Calculated properties

Within r2SCAN+rVV10, KBa2AlTe4 (Pnma) is found to have a net moment of 0.00 μB/atom.
Zr₂C (dizirconium carbide) (R3̄m) was studied in r²SCAN, where its net moment equals 0.00 μB/atom.